Simulation summary

compound  case  theory  remark  QCC C_Q for In-115 [MHz]
a-InGaZnO4 cooled at a rate of 270 × 10¹² K/s  In atom (bonded to 6 O; 2.33 Å from the defect) at an O vacancy holding two H (charge +2; as one H on metal and a hydroxyl; the missing O was bonded to 1 In, 1 Ga and 2 Zn; nearest metals Ga at 1.8 Å, Zn at 2.1 Å, In at 2.3 Å, Zn at 2.5 Å and Zn at 3.3 Å)  HSE06 on r2SCAN geometries  such values missed their lab check, which had only other elements; a learned potential made the glass  200